{"compound": "In6Al2SbAs7", "space_group": "Amm2", "method": "AM05", "mixing enthalpy with respect to Pmm2 In3AlSb4 and Pmm2 In3AlAs4 [meV/atom]": 9.051}